Calculated properties

FeCo4La3Sr2O15 (R3m, rhombohedral) by HSE06 => computed bandgap 0.00 eV
Ba8NiAu3 (C222) by r2SCAN => computed bandgap 0.00 eV
strontium palladium silicide SrPdSi (P21/c, monoclinic) by r2SCAN => computed bandgap 0.00 eV
lithium rhodium fluoride Li3RhF6 (R-3, rhombohedral) by HSE06 => computed bandgap 4.68 eV
intermetallic Fe6Ni5Pd (Cmmm, orthorhombic) by HSE06 => computed bandgap 0.00 eV
C5H6O3 (P21/c, monoclinic) by r2SCAN+rVV10 => computed bandgap 4.22 eV
Sr2Sc2B4O11 (P-1, triclinic) by HSE06 => computed bandgap 6.47 eV
yttrium rhodium silicide Y3Rh7Si4 (C2/m, monoclinic) by r2SCAN => computed bandgap 0.00 eV
LaTaON2 (P21/c) by HSE06 => computed bandgap 2.28 eV [expt.: LaTaON2 (perovskite): optical gap 2.0 eV (powder, from absorption onset wavelength, diffuse reflectance)]
C10H15Cl2N3Zn (P-1) by r2SCAN+rVV10 => computed bandgap 2.57 eV
O2Zn2F5 (Cmmm, orthorhombic) by HSE06 => computed bandgap 0.69 eV
Ga2Sr2SiO7 (P21, monoclinic) by r2SCAN => computed bandgap 4.18 eV
sodium nickel bromide Na2NiBr4 (Cmmm, orthorhombic) by r2SCAN+U+rVV10 => computed bandgap 2.78 eV
Cs2GeTe4 (Pnma) by HSE06 => computed bandgap 1.01 eV
MnRb2Cl4F2 (I4/mmm, tetragonal) by r2SCAN+U+rVV10 => computed bandgap 1.29 eV
KNaV2O6 (C2/c) by HSE06 => computed bandgap 4.87 eV